With r2SCAN, we obtain for TbInSiO5 in Pbca (remark: 4f levels left out) a calculated electronic band gap of 3.53 eV. With r2SCAN+rVV10, we obtain for SnGeO4 in I4_1/a a calculated electronic band gap of 1.96 eV. With HSE06, we obtain for LiLa3TiO7 (lithium lanthanum titanium oxide) in P2_1 a calculated electronic band gap of 5.00 eV. With r2SCAN, we obtain for WFe3C (tungsten iron carbide) in P4/mmm a calculated electronic band gap of 0.00 eV.